| Compound | Symmetry | System | Method | Remark | Result |
|---|---|---|---|---|---|
| wurtzite gallium nitride | P6₃mc | gold-for-gallium substitution (AuGa) | DD-RSH-CAM | - | luminescence band width at 300 K for capture of a hole by the defect with charge -1 0.43 eV |
| zinc-blende aluminum phosphide | - | tungsten in an interstitial position (Wᵢ) | DD-RSH-CAM | a lower state may be missing; this method missed its lab check on levels | luminescence band width at 300 K for capture of a hole by the defect with charge 0 0.26 eV |
| wurtzite zinc oxide | - | cobalt-for-zinc substitution (CoZn) | DD-RSH-CAM | this method missed its lab check on levels | luminescence band width at 300 K for capture of a hole by the defect with charge 0 0.70 eV |
| HfO2 | Pca21 | La on Hf's site | DD-RSH-CAM | this method missed its lab check on levels | PL FWHM (300 K, electron capture, initial charge 0) 0.85 eV |
| corundum (aluminum oxide) | - | tantalum-for-aluminum substitution (TaAl) | DFT-HSE06 | - | luminescence band width at 300 K for capture of a hole by the defect with charge +1 0.79 eV |
| ferroelectric lithium niobate | - | indium-for-lithium substitution (InLi) | DD-RSH-CAM | - | luminescence band width at 300 K for capture of a hole by the defect with charge +1 0.68 eV |
| macedonite (PTO) | - | hydrogen in an interstitial position (Hᵢ) | DFT-HSE06 | a lower state may be missing; a charge may not be stable | luminescence band width at 300 K for capture of a hole by the defect with charge 0 0.67 eV |
| 4H-silicon carbide | P6₃mc | oxygen-for-carbon substitution (OC), Wyckoff 2b site, 4-fold coordinated by Si, mean neighbour distance 1.88 Å | DD-RSH-CAM | - | luminescence band width at 300 K for capture of a hole by the defect with charge +1 0.46 eV |